Computed values

r²SCAN+rVV10 on rev-vdW-DF2 geometries run on anatase-type TiO2 with a clean exposed (101) plane, ordered monolayer of the phosphonic acid C10H6F17O3P (R-PO(OH)2 → RPO3H* + H*, R = 1H,1H,2H,2H-perfluorodecyl, H* on a surface anion), grafting density 3.45 molecules/nm², 2 per simulation cell (remark: this kind of calculation missed its lab check; such changes were mostly too negative) finished: change in work function on coating (the step in the vacuum level, with no band bending) = 0.43 eV
BEEF-vdW on rev-vdW-DF2 geometries run on adsorbate-free Cu(111) surface, ordered monolayer of the phosphonic acid C6H7O3P (R-PO(OH)2 → RPO3* + H2, R = phenyl), grafting density 3.64 molecules/nm², 1 per simulation cell (remark: this kind of calculation missed its lab check; such changes were mostly too negative) finished: change in work function on coating = -0.63 eV
optB88-vdW on rev-vdW-DF2 geometries run on Al2O3(0001) (α phase, clean surface), ordered monolayer of the sulfonic acid C6H6O3S (R-SO3H → RSO3* + H*, R = phenyl, H* on a surface anion), grafting density 5.11 molecules/nm², 2 per simulation cell (remark: this kind of calculation missed its lab check; such changes were mostly too negative; includes a rearrangement of the surface) finished: change in work function on coating (the step in the vacuum level, with no band bending) = -2.93 eV
rev-vdW-DF2 run on bare monoclinic HfO2(001), ordered monolayer of the thiol C6H6S (R-SH → RS* + H*, R = phenyl, H* on a surface anion), 2.53 molecules per nm², 2 per cell (remark: this kind of calculation missed its lab check; such changes were mostly too negative; includes a rearrangement of the surface) finished: change in work function on coating (the step in the vacuum level, with no band bending) = -0.72 eV
r²SCAN+rVV10 on rev-vdW-DF2 geometries run on adsorbate-free Mo(110) surface, ordered monolayer of the phosphonic acid C6H7O3P (R-PO(OH)2 → RPO3H* + ½ H2, R = phenyl), grafting density 4.77 molecules/nm², 2 per simulation cell (remark: this kind of calculation missed its lab check; such changes were mostly too negative) finished: change in work function on coating = -2.85 eV
rev-vdW-DF2 run on bare W(110), ordered monolayer of the thiol C6H5F9S (R-SH → RS* + ½ H2, R = 1H,1H,2H,2H-perfluorohexyl), 2.36 molecules per nm², 1 per cell (remark: this kind of calculation missed its lab check; such changes were mostly too negative) finished: change in work function on coating = -1.06 eV